Q: What does r2SCAN meta-GGA give for Zn2CaSSe2 (I-4m2, #119)?
A: The CBM effective mass is 0.21 m_e.